[HSE06 on r2SCAN+rVV10 geometries] Hf0.5Zr0.5O2:(Y,P) in the polar Pca2₁ phase, on 6.25% and 6.25% of cation sites respectively, σ = 0, Hf14Zr14Y2P2O64 SQS (one configuration), lowest path found for P reversal of 32 f.u., no constraint on the path (remark: not checked against measurements; may be too low): switching barrier = 110.9 meV per formula unit
[RPBE ΔSCF on r2SCAN+rVV10 geometries] pristine W(110), O atom (in C4H10O2P; bonded to H and P, and to W of the surface) of reacted BuPO3H2 (split into C4H10O2P (on W) and OH (on W)), at a coverage of 0.67/nm² (remark: its lab check passed, but had no case like this; other products may be lower): core-level O 1s binding energy (from the Fermi level, calibrated to one measured line) = 532.97 eV
[HSE06] 3C-silicon carbide, P_{Si}-H_{i} complex, 3C polytype, charge +1, spin 1/2, about C3v symmetry, nucleus: Si with 4 C at 1.87 to 1.92 Å, 3.15 Å from the atom with the most spin, mean of 6 alike (remark: this charge is never the stable one): net spin on the atom (in its Voronoi cell) = 0.012 electrons, net s spin on the atom (in its PAW sphere) = 0.001 electrons, net p spin on the atom (in its PAW sphere) = 0.004 electrons, net d spin on the atom (in its PAW sphere) = 0.002 electrons
[r2SCAN ΔSCF on r2SCAN+rVV10 geometries] pristine Rh(111), O atom (in Cl2OW; bonded to W, and to Rh of the surface) of reacted WOCl4 (split into Cl2OW (on Rh) and 2 × Cl (on Rh)), at a coverage of 1.01/nm² (remark: not checked against measurements; other products may be lower): core-level O 1s binding-energy shift (relative to O bonded to W in gaseous WOCl4, after adding the adsorbate-free surface's work function) = -3.42 eV, initial-state part of the O 1s shift (relative to O bonded to W in gaseous WOCl4, after adding the adsorbate-free surface's work function) = -0.76 eV, final-state (screening) part of the O 1s shift (relative to O bonded to W in gaseous WOCl4, after adding the adsorbate-free surface's work function) = -2.66 eV
[HSE06 on r2SCAN geometries] interstitially incorporated Co in amorphous ZnSnO3, charge state +3, E_F at midgap, averaged over the lowest-energy site of each cell (remark: not checked against measurements; a learned potential made the glass): solution energy (against a free Co atom) = -6.04 eV
[PBEsol on HSE06 geometries] HfZrO4 (HZO) in Pc, Si_{Hf}-Si_{Hf} complex, polar orthorhombic phase, Hf and Zr in alternate (001) planes, charge -1, spin 1/2, about C1 symmetry, nucleus: Zr with 8 O at 2.15 to 2.62 Å, with the most spin (remark: hardly checked against measurements for such a metal; this charge is never the stable one; the orbital term is left out, and may be large; the isotropic part lacks core polarization): axial ⁹¹Zr hyperfine coupling b (A∥ = a + 2b) = -17.1 MHz
[PBEsol on HSE06 geometries] monoclinic zirconium dioxide in P21/c, Mg_{Zr}-Ta_{Zr} complex, charge -2, spin 1/2, about C1 symmetry, nucleus: Zr with 7 O at 2.07 to 2.26 Å, 3.47 Å from the atom with the most spin (remark: not checked against measurements): quadrupole coupling eQVzz/h of ⁹¹Zr = -21.5 MHz
[HSE06 on r2SCAN geometries] densified a-SiO2 with one extra In atom, +1 charge state, average over supercells (remark: not checked against measurements; the glass is a bond-switching model): barrier to migrate 10 Å from its lowest site = 2.43 eV
[rev-vdW-DF2] dissociation of adsorbed SiH3CH3 into adsorbed SiH2CH3 and H on CH2CHCH2-precovered Co/Si-terminated CoSi(100) (3.4 CH2CHCH2/nm²), surface cell area 1.17 nm² (remark: this method missed its lab check on clean surfaces' barriers; the layer rearranges into a higher form than its reference, and a lower one may exist; the barrier may be too high, as the path starts above the reactants' lowest state): activation barrier from the adsorbed reactant = 0.35 eV, reverse activation barrier from the separately adsorbed products = 0.37 eV
[LAK on r2SCAN geometries] substitutionally Si-doped MgZnO2 (Pmc21, 6.25% of Zn sites, 1.3×10²¹ cm⁻³), atomically ordered alloy, neutral dopants on a regular lattice, r2SCAN cell of the dopant-free crystal, SOC off (remark: the same calculation in HSE06 missed its lab check): calculated change in the band gap (undoped host with as many electrons in jellium) = -0.028 eV, rise of the absorption edge (undoped host with as many electrons in jellium) = 1.556 eV, optical effective mass (undoped host with as many electrons in jellium) = 0.595 m_e, unscreened plasma energy (undoped host with as many electrons in jellium) = 2.48 eV
[r²SCAN] N-terminated rock-salt TaN(111) / Si-terminated fluorite CoSi2(111) junction, lower crystal first, 13:9 ratio of surface cells, max. strain 0.3%, 14° between close-packed directions of adjacent crystals (remark: an idealized interface; a layer is distorted or partly rebuilt): interlayer spacing (between the lower TaN and the upper CoSi2) = 2.69 Å, shortest N-Si distance (between the lower TaN and the upper CoSi2) = 2.93 Å, shortest N-Co distance (between the lower TaN and the upper CoSi2) = 3.26 Å, shortest Ta-Si distance (between the lower TaN and the upper CoSi2) = 2.52 Å, shortest Ta-Co distance (between the lower TaN and the upper CoSi2) = 2.59 Å
[r²SCAN] Ge (germanium) in Fd-3m, cleavage along the (111) plane, cut across the 2.46 Å interlayer gap: rigid separation energy (at a rigid opening of 0.15 Å) = 0.080 J/m², rigid separation energy (at a rigid opening of 0.3 Å) = 0.265 J/m², rigid separation energy (at a rigid opening of 0.45 Å) = 0.501 J/m², rigid separation energy (at a rigid opening of 0.6 Å) = 0.756 J/m², rigid separation energy (at a rigid opening of 0.8 Å) = 1.094 J/m², rigid separation energy (at a rigid opening of 1.05 Å) = 1.483 J/m²
[r2SCAN+rVV10//rev-vdW-DF2] dissociation of Ni(CH3NC(CH3)NCH2)* into Ni* and CH3NC(CH3)NCH2* on Al-terminated Ni2Al3(10-11) (remark: the same calculation in rev-vdW-DF2 missed its lab check; the saddle has no imaginary mode on a rigid slab): activation barrier from the adsorbed reactant = 0.78 eV
[HISS] Fe replacing In, plus added H, near the interface of an amorphous HfO2 layer on amorphous In2O3, in the amorphous In2O3, 3.0 Å away from interface 1 (remark: one site in one model; shallow levels aren't counted; includes a wider rearrangement of the stack; a more oxidized form may be more stable): stable charge with the Fermi level at the VBM of amorphous In2O3 = 4 e, stable charge with the Fermi level at the CBM of amorphous In2O3 = 1 e
[RPBE//r2SCAN+rVV10] CoSi2(111) with an Si-Co-Si surface trilayer, originally bare, with an adsorbed I density of 0.9 atoms nm⁻², reaction I(g) → I(surface), 1.10 nm² surface cell (remark: not checked against measurements): mean reaction energy (from zero up to this coverage) = -2.01 eV
[r2SCAN+rVV10] NbN/o-Hf0.5Zr0.5O2/NbN stack in short circuit ((001)-oriented Pca2_1 film, Nb-terminated (111) electrodes), 8 cation planes thick, ordered alloy, rock-salt NbN strained to fit the film, abrupt single-domain model, polarization counted from cubic fluorite, polarized from bottom to top, with one O moved from the film's outermost layer into the electrode at the bottom interface, one per 79 Å², neutral cell (remark: not checked against measurements; an electrode reconstructed; the defect may be spread over several sites): distance from the emptied site to the nearest Zr (after relaxation) = 2.26 Å, distance from the emptied site to the nearest O (after relaxation) = 2.48 Å, distance from the emptied site to the nearest Nb (after relaxation) = 2.12 Å, distance from the emptied site to the nearest N (after relaxation) = 2.58 Å, distance from the emptied site to the nearest Hf (after relaxation) = 2.62 Å, distance from the moved O to the nearest Nb (after relaxation) = 2.23 Å